formula & symmetry & theory & remark & mixing enthalpy with respect to I4/mmm Ir$_4$Rh$_3$ and I4/mmm Ir$_4$Ag$_3$ [meV atom⁻¹] \\
\hline
orthorhombic Ir$_8$Ag$_5$Rh & Amm2 & HSE06 & doubtful: it includes the strain energy of another functional's geometry & 81.33 \\